compound, symmetry, method, ion-clamped dielectric constant (r²SCAN), experimental value
monoclinic Sc2SiO5, "C2/c, monoclinic", r2SCAN, 3.49, -
tetragonal Mg2ZnN2, "I4/mmm, tetragonal", r2SCAN, 6.22, -
NaGe2N3, Cmc21, r2SCAN, 4.67, -
orthorhombic CdAlSbTe, "Pmn21, orthorhombic", r2SCAN, 8.89, -
tetragonal Mg2CdZnS4, "I-42m, tetragonal", r2SCAN, 4.54, -
beta-NaVO3, Pnma, r2SCAN, 3.26, -
B3 CaS, -, r2SCAN, 3.41, -
chalcopyrite ZnSnAs2, I-42d, r2SCAN, 13.98, electronic permittivity = 13 (in the basal plane)